Computed values

1. single Cu adatom at an Ru-substituted B-type step of Cu(111), with every second edge atom replaced by Ru: transition-state theory on RPBE with PBEsol's prefactor (remark: the same calculation in r2SCAN+rVV10 missed its lab check on barriers; the added element's arrangement is assumed; the prefactor is assumed, and may be tenfold off) push-out rate per path for descending the step at 25 °C 4.5e+10 s⁻¹
2. single Ir adatom at an Ta-substituted B-type step of Ir(111), with every second edge atom replaced by Ta: transition-state theory on r2SCAN+rVV10 (remark: this method missed its lab check on barriers; the program warned about an electronic state; the added element's arrangement is assumed; the prefactor is assumed, and may be tenfold off) push-out rate per path for descending the step at 25 °C 100000 s⁻¹, push-out rate per path for descending the step at 100 °C 3.1e+06 s⁻¹, push-out rate per path for descending the step at 250 °C 1.6e+08 s⁻¹, push-out rate per path for descending the step at 400 °C 1.4e+09 s⁻¹
3. a single Rh adatom at a B step (with a triangular microfacet), with Co in every second site of its edge, of Rh(111): transition-state theory on RPBE with PBEsol's prefactor (remark: the same calculation in r2SCAN+rVV10 missed its lab check on barriers; the added element's arrangement is assumed; the prefactor is assumed, and may be tenfold off; only a scale, as the barrier is under 3 kT) push-out rate per path for descending the step at 400 °C 1.3e+11 s⁻¹
4. isolated Mo(ads) at step B (triangular microfacet) of Ru(0001): transition-state theory on r2SCAN+rVV10 with PBEsol's prefactor (remark: this method missed its lab check on barriers; the slab's magnetism may be an artefact; the prefactor is assumed, and may be tenfold off) push-out rate per path for descending the step at 25 °C 18000 s⁻¹, push-out rate per path for descending the step at 100 °C 800000 s⁻¹, push-out rate per path for descending the step at 250 °C 6.2e+07 s⁻¹, push-out rate per path for descending the step at 400 °C 7e+08 s⁻¹